Simulation summary

SrLuCuTe3 (Cmcm)
functional: an optimally tuned hybrid (PBE-based)
optimally tuned short-range exact-exchange fraction: 36.0 %
second central moment of the Wannier function used in the tuning procedure: 3.05 Å²